Simulation summary

## GaPO4 (C2221)
at 1064 nm, r²SCAN carried to HSE06's gap by Miller's rule results
largest d for like polarisations at 1064 nm: 0.63 pm/V
powder's d at 1064 nm: 0.46 pm/V
phase-matched d²/n³ at 1064 nm: 0.00 pm²/V²
phase-matched effective d at 1064 nm in the best direction: 0.00 pm/V